DFT results

We ran r2SCANh on O16Sr2Zr7 in R-3, no. 148 and found that its theoretical least direct gap is 5.65 eV, its density is 5.61 g/cm³ and its energy above competing phases is -6 meV/atom.

When CdLu2Se4 in Fd-3m, no. 227 is calculated with DFT-HSE06, the theoretical least direct gap is 1.51 eV.